{"compound": "dried amorphous SiO2 substrate with exposed, strained silicon sites and 1.4 × 10¹⁴ free OH groups per cm²", "system": "C atom (bonded to H and 2 C; one of 5 alike) of intact adsorbed SiPh(OMe)3, coverage 0.69 per nm²", "method": "HSE06 ΔSCF on r2SCAN+rVV10 geometries", "remark": "not checked against measurements; one small patch, and a learned potential made the glass; the surface is metastable, as it has a lower form; at best metastable, as a reacted form is lower", "core-level C 1s binding-energy shift (relative to C bonded to H and 2 C in gaseous SiPh(OMe)3, a mean over 5 such atoms) [eV]": 0.75}